Calculated properties

* interstitial H near the interface of amorphous HfO2 on monolayer WS2, 0.4 Å into the monolayer WS2 from interface 1, bonded to 1 O at charge +1, bonded to 1 Hf at charge -1: HSE06+D3(BJ) (remark: one site in one model) net spin moment (charge state 0) 1 μB, length of the H atom's shortest bond, to S (charge state 0) 1.398 Å, intrinsic atomic orbital (IAO) charge of the H atom (charge state 0) 0.06 e, largest Hirshfeld spin of one atom, on W (charge state 0) 0.50 μB
* reaction Ru(MeCp)2* → Ru(cyclo[C(CH2)CHCHCHCH])(MeCp)* + H* on Ru(0001) precovered with 7.5 NH per nm², A = 1.59 nm²: harmonic transition-state theory on RPBE//rev-vdW-DF2 (remark: the layer has a lower arrangement that the search missed; may be too fast, as any rise to the separated fragments isn't counted; the reactant is unbound in this method, so this means little) log10 of the forward rate constant in s⁻¹ (200 °C) -7.5, log10 of the forward rate constant in s⁻¹ (300 °C) -4.0, log10 of the forward rate constant in s⁻¹ (400 °C) -1.5